{"compound": "(11-20) Al4P2AsSb surface", "space_group": "P3m1, #156", "system": "6.0 Å thick", "method": "BEEF-vdW", "conduction band minimum below the vacuum level [eV]": 4.62}
{"compound": "calcium beryllium phosphide CaBe2P2", "space_group": "P-3m1, #164", "system": "(10-11) face, 8.7 Å thick", "method": "rSCAN", "conduction band minimum below the vacuum level [eV]": 2.69}